When monoclinic RbY4TaO9 (space group P21/m) (face: (1 2 2)) is calculated with r2SCAN+rVV10, the weighted surface energy γ̄ (Wulff shape) is 0.90 J/m^2, the relative area of the most exposed facet family in the Wulff construction is 44 %, the Wulff shape flatness is 1.42, the elongation of the crystal's equilibrium form is 1.27, the Wulff shape sphericity Ψ is 0.82 and the formation energy ΔE_f for a 5 nm crystallite is -3.429 eV atom⁻¹.
We ran DFT-r2SCAN on the (11-20) hexagonal SrPd5 surface (space group P6/mmm) and found that its surface energy per unit area is 1.38 J/m^2.
When rhombohedral Fe2Co4NiAl3 (space group R-3m) (elements: metals) is calculated with DFT-r2SCAN, the E_form of the lowest-energy stoichiometric antisite pair is 0.14 eV.
When orthorhombic TlTiTaO5 (space group Pnma) is calculated with DFT-r2SCAN, the magnetization M is 0.00 μB/atom.
When tetragonal Al2TeS2 (space group I41md) is calculated with r2SCAN+rVV10, the heat of formation is -1.02 eV atom⁻¹.
We ran DFT-r2SCAN on trigonal NaMgHf2B6 (space group P-3m1) and found that its average volume per atom is 11.7 Å³/atom.
When monoclinic Be2Sc2Al4O11 (space group C2/c) is calculated with DFT-r2SCAN, the bulk modulus B is 214 GPa.
We ran DFT-r2SCAN on Gd2TiO5 (space group Pnma) and found that its bulk modulus B is 142 GPa.